First-principles data

Li2AuSn (space group F-43m); DFT (PBEsol); logarithmic mean energy of the phonons that couple 10.6 meV; London penetration depth without defects 35 nm; coherence length without defects 5815 nm; product of λ and the phonons' mean square energy 157 meV²
TaS (space group P-6m2); DFT (PBEsol); logarithmic mean energy of the phonons that couple 16.1 meV; London penetration depth without defects 38 nm; coherence length without defects 68 nm; spread of the superconducting gap over the Fermi surface 60 %; product of λ and the phonons' mean square energy 438 meV²
Hf2Zn (space group I4/mmm); DFT (PBEsol); logarithmic mean energy of the phonons that couple 11.5 meV; London penetration depth without defects 55 nm; coherence length without defects 666 nm; product of λ and the phonons' mean square energy 89 meV²
NaInPb6 (space group Fm-3m); DFT (PBEsol); logarithmic mean energy of the phonons that couple 5.7 meV; London penetration depth without defects 46 nm; coherence length without defects 222 nm; spread of the superconducting gap over the Fermi surface 33 %; product of λ and the phonons' mean square energy 38 meV²
Sc2Ti2NbC2N3 (space group R-3m); DFT (PBEsol); logarithmic mean energy of the phonons that couple 41.2 meV; London penetration depth without defects 61 nm; coherence length without defects 222 nm; spread of the superconducting gap over the Fermi surface 37 %; product of λ and the phonons' mean square energy 1213 meV²
CuSiP2 (space group I-42d); DFT (r2SCAN); logarithmic mean energy of the phonons that couple 15.6 meV; London penetration depth without defects in r2SCAN 64 nm; coherence length without defects in r2SCAN 106 nm; spread of the superconducting gap over the Fermi surface in r2SCAN 33 %; product of λ and the phonons' mean square energy in r2SCAN 479 meV²
CuBe (space group Cmcm); DFT (PBEsol); logarithmic mean energy of the phonons that couple 27.9 meV; product of λ and the phonons' mean square energy 471 meV²
Pt4Zn3Ge5 (space group P-43m); DFT (r2SCAN); logarithmic mean energy of the phonons that couple 7.5 meV; London penetration depth without defects in r2SCAN 49 nm; coherence length without defects in r2SCAN 155 nm; spread of the superconducting gap over the Fermi surface in r2SCAN 23 %; product of λ and the phonons' mean square energy in r2SCAN 124 meV²
CoTe2 (space group Pnnm); DFT (PBEsol); logarithmic mean energy of the phonons that couple 15.6 meV; London penetration depth without defects 60 nm; coherence length without defects 1639 nm; product of λ and the phonons' mean square energy 129 meV²
LaBe2Si2 (space group I4/mmm); DFT (PBEsol); logarithmic mean energy of the phonons that couple 22.8 meV; London penetration depth without defects 49 nm; coherence length without defects 148 nm; spread of the superconducting gap over the Fermi surface 39 %; product of λ and the phonons' mean square energy 600 meV²
KHg2In2 (space group I4/mmm); DFT (PBEsol); logarithmic mean energy of the phonons that couple 4.9 meV; London penetration depth without defects 47 nm; coherence length without defects 366 nm; spread of the superconducting gap over the Fermi surface 44 %; product of λ and the phonons' mean square energy 38 meV²
Ra2Pt (space group Fd-3m); DFT (PBEsol); logarithmic mean energy of the phonons that couple 5.3 meV; product of λ and the phonons' mean square energy 12 meV²
rock-salt LaTe (space group Fm-3m); DFT (PBEsol); logarithmic mean energy of the phonons that couple 8.5 meV; London penetration depth without defects 47 nm; coherence length without defects 2985 nm; product of λ and the phonons' mean square energy 49 meV²
fluorite-type PtGa2; DFT (PBEsol); logarithmic mean energy of the phonons that couple 8.6 meV; London penetration depth without defects 31 nm; coherence length without defects 480 nm; spread of the superconducting gap over the Fermi surface 19 %; product of λ and the phonons' mean square energy 110 meV²
Ba2Tl3Ga (space group Cm); DFT (PBEsol); logarithmic mean energy of the phonons that couple 7.4 meV; product of λ and the phonons' mean square energy 23 meV²
Li4Ca3Si4 (space group Immm); DFT (PBEsol); logarithmic mean energy of the phonons that couple 13.6 meV; London penetration depth without defects 81 nm; coherence length without defects 46 nm; spread of the superconducting gap over the Fermi surface 42 %; product of λ and the phonons' mean square energy 339 meV²